MgHg3S3Se in Pm, +2% biaxial strain in the (001) plane, other dimensions held by PBE -> energy relative to the unstrained cell 6.836 meV/atom, mean in-plane stress, positive in tension 1.996 GPa
Co5Pd3 in C2/m by vdW-DF-cx -> magnetic moment 1.21 μB/atom